DFT results

Sn4Pb4C5Ge3 (P3m1)
functional: DFT (r2SCAN)
remark: doubtful: it includes the strain energy of another functional's geometry
ΔHf: 0.94 eV atom⁻¹

InBNP (P-6m2)
functional: PBE+D3
ΔHf: 0.36 eV atom⁻¹

MoHfSiN (R3m)
functional: LAK
remark: doubtful: it includes the strain energy of another functional's geometry
ΔHf: -0.44 eV atom⁻¹

Mg6AuSb (Amm2)
functional: PET-OMat-S (machine-learned potential)
ΔHf: -0.20 eV atom⁻¹